Computed values

Ba2MnHfSe5 (Cmc21), at 300 K by r2SCAN+rVV10 => cubic forces at classical thermal displacements percent of harmonic 20, four phonon percent of heat carrying phonons scattering 9, tunnelling percent of conductivity 12